Simulation summary

PBEsol gives PtRuTa2 in Cmmm (+0.8% [001] uniaxial strain) an atomic volume of 15.8 Å³ per atom.